Within DD-PBE0 on HSE06 geometries, an Ag_In center in bixbyite indium(III) oxide in No. 206 (charge -1, spin 1/2, on the In site with 6 O at a mean 2.19 Å, about C2 symmetry, nucleus: In with 6 O at 2.13 to 2.25 Å, 3.43 Å from the atom with the most spin, mean of 2 alike) is found to have a quadrupole coupling eQVzz/h of ¹¹⁵In of 160 MHz and a net spin on the atom (in its Voronoi cell) of -0.001 electrons.